- amorphous form of InGaZnO<sub>4</sub>, O atom (of a hydroxyl; neighbours Zn at 1.94 Å (which has 4 O), Zn at 1.95 Å (4 O), In at 2.56 Å (4 O); H at 0.995 Å; 1.0 Å from the defect) at interstitial H (charge -1; as a hydroxyl; nearest metals Zn at 2.4 Å, Zn at 2.4 Å, Zn at 2.4 Å, Zn at 2.9 Å and Zn at 3.0 Å): r2SCAN ΔSCF (remark: a learned potential made the glass; metals trap two of the electrons, and in HSE06 such forms are almost never as stable as charge +1; includes a lasting rearrangement of the glass; without the cell's charged background, about 0.2 eV higher per unit of positive charge) core-level O 1s binding-energy shift (relative to its element's mean in the defect-free film) 0.85 eV
- SrNi<sub>5</sub>P<sub>3</sub> (Cmcm), r2SCAN structure, axes a < c < b: r2SCAN + spin-orbit coupling product ρλ of resistivity and mean free path (constant mean free path, along a) 15.2 ×10⁻¹⁶ Ω m², product ρλ of resistivity and mean free path (constant mean free path, along b) 29.6 ×10⁻¹⁶ Ω m², product ρλ of resistivity and mean free path (constant mean free path, along c) 24.8 ×10⁻¹⁶ Ω m², product ρλ of resistivity and mean free path (constant mean free path, from the conductivity's mean over directions) 21.4 ×10⁻¹⁶ Ω m²
- silanol-terminated SiO<sub>2</sub>(101) in the α-cristobalite structure, α<sub>OH</sub> = 4.9 OH/nm² (single silanols only), reaction O-SiH2(NEt2)* + N2O → O-SiH(NEt2)(OH)* + N2 (oxidant's insertion; following O-H* + SiH2(NEt2)2 → O-SiH2(NEt2)* + HNEt2; the grafted Si is bonded to one O of the surface), 1.63 nm² cell: transition-state theory on ωB97M-V//r2SCAN+rVV10 (remark: not checked against measurements) log10 of the rate of crossing the barrier in s⁻¹ (from the gas at 1 Torr, per free site, 100 °C) -23.2, log10 of the rate of crossing the barrier in s⁻¹ (from the gas at 1 Torr, per free site, 200 °C) -17.7, log10 of the rate of crossing the barrier in s⁻¹ (from the gas at 1 Torr, per free site, 300 °C) -14.1, log10 of the rate of crossing the barrier in s⁻¹ (from the gas at 1 Torr, per free site, 400 °C) -11.5, log10 of the rate constant of crossing the barrier in s⁻¹ (from the adsorbed state, 100 °C) -16.9, log10 of the rate constant of crossing the barrier in s⁻¹ (from the adsorbed state, 200 °C) -10.7
- reaction Ni(CH2CHCH2)Cp(g) + 2 SiH3N(CH3)2(g) → NiSi2(s) + CpH(g) + CH3CHCH2(g) + 2 HN(CH3)2(g) + H2(g): optB88-vdW//rev-vdW-DF2 (remark: this method missed its lab check, putting depositions too far uphill) electronic reaction energy -1.54 eV, reaction free energy with each gas at 1 bar (200 °C) -2.53 eV, reaction free energy with each gas at 1 bar (300 °C) -2.77 eV, reaction free energy with each gas at 1 bar (400 °C) -3.02 eV
- SiO<sub>2</sub>/4H-SiC structure with polar interfaces, O atom (bonded to 1 H at 0.98 Å and 2 Si at 1.76 Å; 4.2 Å from the defect's centre; 4.3 Å into the amorphous SiO2 from the interface at the Si face (0001) of 4H-SiC) at an O vacancy (charge +2; 3.8 Å into the amorphous SiO2 from the interface at the C face (000-1) of 4H-SiC) in a stack: hybrid DFT (HSE06) (remark: one small model of the interface; atoms move off their sites) intrinsic-atomic-orbital (IAO) charge of O (ground state) -0.76 e
- amorphous In-Ga oxide (In:Ga = 1:1), O atom (bonded to 2 In and 1 Ga; 3.29 Å from the defect) at an O vacancy (charge 0; the missing O was bonded to 3 In; nearest metals In at 1.8 Å, In at 2.0 Å, In at 2.0 Å, Ga at 3.2 Å and In at 3.6 Å): DFT (r2SCAN) (remark: such values missed their lab check; a learned potential made the glass) quadrupole coupling C_Q of ¹⁷O 3.70 MHz, field-gradient asymmetry η 0.46
- amorphous Hf<sub>2</sub>Si<sub>2</sub>O<sub>5</sub>N<sub>2</sub> network, reaction Hf-O + H2O → Hf-OH + H-O of one molecule with one Hf-O bond, at one 2.21 Å bond picked for a low transition state, with the attacked Hf bonded to 6 O, and the leaving O to 3 Hf at angles of 99° and 137° to the bond: PBE0-D3(BJ) on r2SCAN+rVV10 geometries (remark: barely checked against measurements; a learned potential made the glass; other bonds change too; probably about 0.2 eV too low, to judge by coupled cluster on molecules; the search is unsure in glasses with a metal; the attacked bond doesn't fully break) transition-state energy (relative to the free gas and the empty glass) -0.84 eV, activation barrier (from the molecule's lowest state beside the bond) 0.83 eV
- amorphous 2:1:1 indium-gallium-zinc oxide, O atom (bonded to 1 In, 1 Ga and 2 Zn at 1.89 to 2.47 Å), defect-free, quenched sample 6: DFT (r2SCAN) (remark: such values missed their lab check; a learned potential made the glass) quadrupole coupling C_Q of ¹⁷O 4.59 MHz, field-gradient asymmetry η 0.60
- amorphous Al<sub>2</sub>O<sub>3</sub> with 7.2 OH/nm², reaction O-[C3H9Si]* + GaMe3 → O-GaMe2* + [C3H9Si]Me (GaMe3 = trimethylgallium) at a full inhibitor layer of (dimethylamino)trimethylsilane (bound by SiMe3(NMe2) + H* → SiC3H9* + C2H7N; 2.7 per nm²), less one molecule per cell,, 1.11 nm² cell: optB88-vdW//r2SCAN+rVV10 (remark: not checked against measurements; one patch of a glass that a learned potential made; the slab has a lower form) reaction energy (from the separated reactants to the adsorbed products) -0.14 eV, reaction energy (from the separated reactants to the separated products) 0.55 eV
- dissociation of adsorbed CH<sub>2</sub> into adsorbed CH and H on Mo(321): r2SCAN+rVV10//rev-vdW-DF2 (remark: the same calculation in rev-vdW-DF2 missed its lab check) activation barrier from the adsorbed reactant 0.40 eV
- beta-Si3N4 (P63/m), Pt on Si's site, charge -4, Pt relaxed off the site, no free-carrier scattering, 1e20 defects/cm³: r2SCAN + T-matrix and Boltzmann transport (remark: this method missed its lab check on dopants that give free carriers; the defect's scattering is probably a little low; this method makes the pure crystal's conductivity far too high) mean phonon-defect scattering rate (2 THz) 54 ns⁻¹, mean phonon-defect scattering rate (3 THz) 320 ns⁻¹, mean phonon-defect scattering rate (4 THz) 340 ns⁻¹, mean phonon-defect scattering rate (6 THz) 170 ns⁻¹, mean phonon-defect scattering rate (8 THz) 240 ns⁻¹, mean phonon-defect scattering rate (12 THz) 250 ns⁻¹
- gaseous WCl3(NH2), name: amidotrichlorotungsten: binary-encounter-Bethe (BEB) theory on Hartree-Fock orbitals with an ωB97M-V threshold (remark: not checked against measurements; Hartree-Fock's electronic state may differ from DFT's) electron-impact ionization rate coefficient (Maxwellian electrons, kT = 2 eV) 3.8e-16 m³/s, electron-impact ionization rate coefficient (Maxwellian electrons, kT = 3 eV) 3e-15 m³/s, electron-impact ionization rate coefficient (Maxwellian electrons, kT = 5 eV) 2e-14 m³/s, electron-impact ionization rate coefficient (Maxwellian electrons, kT = 10 eV) 1.1e-13 m³/s